Simulation summary

A15 V3Sb, structure optimized with r2SCAN; LAK; product ρλ of resistivity and mean free path (constant mean free path): 34.2 ×10⁻¹⁶ Ω m²
the gas-phase dissociative ionization e⁻ + HfCl2(OiPr) → HfCl2 + OiPr⁺ (rearranged) + 2 e⁻; PBE0-D3(BJ)//ωB97X-D3(BJ) (remark: not checked against measurements); thermochemical threshold energy at 0 K: 10.94 eV
MoSi2, step along [001] on the (110) surface, C11b structure, unreconstructed, one layer high, from the vicinal (210) surface with terraces 6.8 Å wide, for the Mo atom with 6 neighbours within 3.13 Å; PBEsol; outward displacement from the bulk site (normal to the vicinal surface): -0.14 Å; mean change in its bond lengths from the bulk: -3.3 %; centre of its occupied d states (relative to the Fermi level): -2.12 eV
non-crystalline In–Ga–Zn oxide with [In]:[Ga]:[Zn] = 3:1:2, O atom (neighbours Zn at 1.99 Å (which has 4 O), In at 2.03 Å (4 O), In at 2.33 Å (4 O), In at 2.38 Å (6 O); 3.02 Å from the defect) at an O vacancy (charge +1; the missing O was bonded to 3 In; nearest metals In at 2.1 Å, In at 2.3 Å, In at 3.0 Å, Zn at 3.4 Å and Zn at 3.4 Å); r2SCAN (remark: not checked against measurements; a learned potential made the glass; it may ionize in a larger cell; this form is never the stable one in HSE06); isotropic ¹⁷O hyperfine coupling: -88.0 MHz; principal ¹⁷O hyperfine value (smallest in size): -70.0 MHz; principal ¹⁷O hyperfine value (middle in size): -71.0 MHz; principal ¹⁷O hyperfine value (largest in size): -122 MHz
alpha-quartz silica, Si-site Al complexed with O-site N, charge 0, spin 1, about C1 symmetry, nucleus: O with 2 Si at 1.59 to 1.62 Å, 2.68 Å from the atom with the most spin; PBEsol on HSE06 geometries; isotropic ¹⁷O hyperfine coupling a: 0.31 MHz; axial ¹⁷O hyperfine coupling b (A∥ = a + 2b): -3.72 MHz; quadrupole coupling eQVzz/h of ¹⁷O: -4.89 MHz; net spin on the atom (in its Voronoi cell): 0.050 electrons
the gas-phase reaction Sr(MeCp)2 → Sr(MeCp) + MeCp; r2SCAN-D4//PBE0-D3(BJ) (remark: not checked against measurements); bond dissociation enthalpy at 298 K: 343.2 kJ/mol
non-crystalline In–Ga–Zn oxide with [In]:[Ga]:[Zn] = 4:2:3, In atom (neighbours O at 2.14, 2.15, 2.18 and 2.21 Å; nearest metal In at 3.09 Å; 1.96 Å from the defect) with the most spin in its sphere at an O vacancy (charge +1; the missing O was bonded to 2 In and 1 Zn; nearest metals In at 2.0 Å, Zn at 2.1 Å, In at 2.2 Å, Ga at 3.5 Å and In at 3.5 Å); LAK on r2SCAN geometries (remark: a learned potential made the glass; it may ionize in a larger cell; this form is never the stable one in HSE06); net s spin on the atom (in its PAW sphere): 0.110 electrons; net p spin on the atom (in its PAW sphere): 0.054 electrons; net d spin on the atom (in its PAW sphere): 0.004 electrons
isolated system of one neutral tin atom and one neutral platinum atom, lowest state found, impact parameter b = 0, vs. Ecm; scalar-relativistic ωB97M-V (remark: not checked against measurements); distance of closest approach (at 1000 eV): 0.757 Å; distance of closest approach (at 3000 eV): 0.558 Å
Ta(CH3)Cl_ads → Ta(CH3)_ads + Cl_ads on aluminum-terminated Al3Ta(110); RPBE//rev-vdW-DF2; activation barrier from the adsorbed reactant: 0.78 eV
atomic hydrogen adsorbed on the Ni–Si-terminated (010) surface of NiSi, axes b < a < c, 1.7 H atoms/nm², most stable site; BEEF-vdW on rescaled rev-vdW-DF2 geometries (remark: the same calculation in rev-vdW-DF2 missed its lab check on pure metals); adsorption energy (H taken from gaseous ½ H2, negative if exothermic): -0.36 eV
gaseous [Mo(OEt)4]2; ωB97M(2)//PBE0-D3(BJ) (remark: a ground state's spin is unsure); energy of the broken-symmetry singlet relative to the quintet: -31.3 kJ/mol
the aqueous cleavage of the Si-Si bond of SiH2(OH)-SiH2SiH3 (a cluster model of silicon) by OH⁻, 3 further explicit waters, etchant at 1 mol/L, associative path; LC-ωPBE-D3(BJ)/SMD//B3LYP-D4 (remark: this method missed its lab check; in ωB97M-V/SMD it lies below a neighboring minimum, so is no barrier from that side); Gibbs energy of the second transition state relative to the separated reactants (Si-Si breaks, 25 °C): 31.8 kJ/mol
isolated Mo adatom on a 1T-SnS2 monolayer; HSE06+D3(BJ)//r2SCAN+rVV10 (remark: the same calculation in r2SCAN+rVV10 missed its lab check on metal adatoms; functionals disagree on its spin); adsorption energy from the free atom (negative if bound): -3.769 eV
polar orthorhombic ZrO2 (space group Pca2₁), (001) film, biaxial strain ε = 0%, uniform switching, spacer layer becoming polar and polar layer becoming spacer; r2SCAN (remark: not checked against measurements); switching barrier: 42.4 meV per formula unit; spontaneous polarization (half the charge switched along c): 51.7 μC/cm²
gas-phase reaction HfCl3(NEt2) → HfCl3(NHEt) + C2H4; PBE0-D3(BJ) (remark: not checked against measurements); activation enthalpy at 298 K (one step): 315.5 kJ/mol; activation entropy at 298 K and 1 bar (one step): 0 J/(mol K)
B19 MoRh [Pmma], (110) top surface, current in that plane and perpendicular to [001], single crystal with fully diffuse surfaces; PBEsol + a Boltzmann size-effect model (remark: not checked against measurements; its bulk resistivity comes from a calculation that missed its lab check; the lattice has imaginary phonons at 295 K in one or more functionals); thin-film resistivity at 295 K (5 nm thick): 18.6 μΩ cm; thin-film resistivity at 295 K (10 nm thick): 14.6 μΩ cm; thin-film resistivity at 295 K (20 nm thick): 12.6 μΩ cm
amorphous InGaZnO4 (cooled at 3 K/ps), Zn atom (bonded to 4 O; 3.90 Å from the defect) at an O vacancy (charge 0; the missing O was bonded to 1 In, 1 Ga and 2 Zn; nearest metals In at 1.5 Å, Ga at 1.8 Å, Zn at 2.2 Å, Zn at 2.7 Å and Ga at 3.5 Å); r2SCAN (remark: such values missed their lab check; a learned potential made the glass; includes a lasting rearrangement of the glass); quadrupole coupling C_Q of ⁶⁷Zn: 21.4 MHz; field-gradient asymmetry η: 0.86
clean Mo(110) surface, pyrrole adsorbed, 1.12 nm² supercell; transition-state theory on r2SCAN+rVV10; Arrhenius activation energy of molecular desorption (250 °C): 2.49 eV; log10 of the prefactor of molecular desorption in s⁻¹ (250 °C): 18.5; log10 of the rate constant of molecular desorption in s⁻¹ (150 °C): -11.2; log10 of the rate constant of molecular desorption in s⁻¹ (250 °C): -5.5; log10 of the rate constant of molecular desorption in s⁻¹ (350 °C): -1.7; log10 of the rate constant of molecular desorption in s⁻¹ (450 °C): 1.1
SiO2/Si0.75Ge0.25(001) interface with the Si0.75Ge0.25 strained to Si, Si dangling bond (backed by two Si and one Ge, a centre of the Pb family) near the interface, 0.9 Å into the Si0.75Ge0.25 from interface 1, total charge 0, reaction: Si-Cl + H2O → Si-OH + HCl; r2SCAN+rVV10 + transition-state theory with a kT/h prefactor (remark: one path at one site in one model; not checked against measurements); log10 of the zero-point-corrected forward rate per second (at 125 °C): 4.8; log10 of the zero-point-corrected forward rate per second (at 400 °C): 8.4; log10 of the zero-point-corrected reverse rate per second (at 125 °C): 9.6; log10 of the zero-point-corrected reverse rate per second (at 400 °C): 11.2
the gas-phase reaction Si(CH3)3(N(C(CH3)(NCH3))(CH3)) → CH3NC(CH3)NCH2 + SiH(CH3)3; PBE0-D3(BJ) (remark: not checked against measurements); reaction enthalpy at 298 K: 188.1 kJ/mol; reaction entropy at 298 K and 1 bar: 180 J/(mol K)
B2 ruthenium aluminide [Pm-3m, cubic]; PBEsol + Boltzmann transport with electron-phonon scattering (remark: the same calculation in r2SCAN missed its lab check); phonon-limited resistivity at 295 K: 6.47 μΩ cm; electron mean free path at 295 K, as ρλ over the phonon-limited resistivity: 8.54 nm
the gas-phase dissociative electron attachment e⁻ + AlCpH2 → AlH2⁻ + Cp; CCSD(T)//ωB97X-D3(BJ) (remark: not checked against measurements); thermochemical threshold energy at 0 K: 2.30 eV
e + CBr2I → I + CBr2+ + 2e (dissociative ionization, gas phase); r2SCAN-D4//ωB97X-D3(BJ) (remark: not checked against measurements); thermochemical threshold energy at 0 K: 10.43 eV
Al2O3 on GaN(0001), O atom (bonded to 3 Al at 1.68 to 1.98 Å; 2.6 Å from the defect's centre; 2.9 Å into the amorphous Al2O3 from the interface at the Ga face (0001) of GaN) at an O vacancy (charge +2; 4.8 Å into the amorphous Al2O3 from the interface at the Ga face (0001) of GaN) in a stack; r2SCAN ΔSCF on HSE06 geometries (remark: atoms' shifts narrowly missed their lab check; one small model of the interface; the glass has partly ordered; includes a wider rearrangement of the stack; not converged with the cell's size); core-level O 1s binding-energy shift (relative to the same atom without the defect): 1.29 eV
[PH(O)2-F]⁻ + OH⁻ reaction (P–F bond cleavage, aqueous), 1 M etchant, +3 explicit H2O, direct reaction, no adduct formed; LC-ωPBE-D3(BJ)/SMD//B3LYP-D4 (remark: this method missed its lab check; continuum solvation is poor at so high a charge); Gibbs energy of the reactant complex relative to the separated reactants (25 °C): 34.7 kJ/mol; Gibbs energy of the transition state relative to the separated reactants (P-O forms and P-F breaks, 25 °C): 87.2 kJ/mol; Gibbs energy of the product complex relative to the separated reactants (25 °C): -39.3 kJ/mol
2H-aluminum nitride, Al-site Co, neutral defect with 4 unpaired electrons; HSE06; on-site force constant of Co (softest direction): 12.7 eV/Å²; on-site force constant of Co (intermediate direction): 13.5 eV/Å²; on-site force constant of Co (stiffest direction): 20.7 eV/Å²
the gas-phase dissociative ionization e⁻ + IrO2Cl2 → IrO2Cl + Cl⁺ + 2 e⁻; r2SCAN-D4//ωB97X-D3(BJ) (remark: not checked against measurements); thermochemical threshold energy at 0 K: 14.73 eV
alpha-Ga2O3 [R-3c], P on O's site, charge -1; r2SCAN; on-site force constant of P (softest direction): 13.9 eV/Å²; on-site force constant of P (intermediate direction): 26.7 eV/Å²; on-site force constant of P (stiffest direction): 34.0 eV/Å²
HfI4 adsorbed on the hydroxylated α-Al2O3 (0001) surface (15.3 bridging OH nm⁻²), coverage 0.73 × 10¹⁴ cm⁻², molecular state; r2SCAN+rVV10; net Bader charge on the adsorbate: -0.01 e; vacuum level shift on adsorption: 2.10 eV
cyclo[C(CCHO)CCHCHCH]* → cyclo[C(CCH)CCHCHCH]* + O* on Rh(211); harmonic transition-state theory on rev-vdW-DF2 (remark: this method missed its lab check on barriers); log10 of the forward rate constant in s⁻¹ (200 °C): -0.4; log10 of the forward rate constant in s⁻¹ (300 °C): 2.0; log10 of the forward rate constant in s⁻¹ (400 °C): 3.7; log10 of the backward rate constant in s⁻¹ (300 °C, per site at unit coverages): -0.4
polar orthorhombic Hf0.5Zr0.5O2 with Ge substituting for 9.38% of the cations, σ = 0, one Zr15Hf14Ge3O64 SQS supercell, coherent polarization reversal with polar/spacer layer exchange; HSE06 on r2SCAN+rVV10 geometries (remark: the band's highest image may be no saddle; another path to the same state is lower); theoretical band gap (at the transition state): 5.8 eV
hafnium diboride [P6/mmm, hexagonal], vacancy-mediated Ru diffusion, replacing hafnium, with a hafnium-site vacancy as its partner; RPBE on r2SCAN geometries (remark: not checked against measurements; a lower path may be missing; activation energies built on it missed their lab check); migration barrier (within the (001) plane): 5.22 eV; top of the highest hop in which the guest moves (above the lowest guest-vacancy pair): 3.77 eV